r²SCAN gives a Ga atom (bonded to 5 O; 3.46 Å from the defect) at interstitial H (charge -1; as a hydroxyl; nearest metals Ga at 2.3 Å, Zn at 2.8 Å, Ga at 3.0 Å, Ga at 3.1 Å and Ga at 3.1 Å) in amorphous Ga-Zn oxide (Ga:Zn = 5:1) (remark: such values missed their lab check; a learned potential made the glass; metals trap two of the electrons, and in HSE06 such forms are almost never as stable as charge +1) a ⁷¹Ga NMR quadrupolar coupling parameter C_Q of 13.2 MHz and an EFG asymmetry parameter η of 0.39.
r2SCAN with half a core hole gives an O atom (neighbours Ga at 1.91 Å (which has 4 O), Zn at 2.04 Å (4 O), In at 2.14 Å (5 O), In at 2.21 Å (6 O); 3.8 Å from the defect) at an O vacancy (charge +2; the missing O was bonded to 2 In, 1 Ga and 1 Zn; nearest metals Ga at 2.3 Å, In at 2.3 Å, In at 2.5 Å, Zn at 2.7 Å and In at 3.6 Å) in amorphous In-Ga-Zn oxide (In:Ga:Zn = 4:1:1) (1 eV broadening, energy scale calibrated to ZnO's measured peak) (remark: such values missed their lab check; a learned potential made the glass; includes a lasting rearrangement of the glass) a rising-edge energy at 0.25 Mb in the O K-edge absorption spectrum of 532.22 eV, a centroid energy of the O K-edge absorption spectrum between 528 and 548 eV of 539.00 eV, a location of the 1st of 4 maxima in the O K-edge absorption cross-section of 533.9 eV, a hν at the 2nd of 4 O K-edge absorption maxima of 535.5 eV, an O K-edge absorption peak energy (3rd of 4 peaks) of 540.3 eV and a X-ray absorption peak energy Ep (O K edge, 4th of 4 peaks) of 545.1 eV.
CCSD(T)//ωB97X-D3(BJ) predicts that bond breaking in a free BeS molecule to give neutral Be and S atoms (remark: not checked against measurements) has a BDE at 0 K of 3.17 eV.
optB88-vdW//rev-vdW-DF2 predicts that the reaction SiH2N(CH3)2* → N(CH3)2* + SiH2* on Si-terminated tetragonal MoSi2(112) (remark: the same calculation in rev-vdW-DF2 missed its lab check) has an activation barrier relative to the adsorbed reactant of 0.40 eV.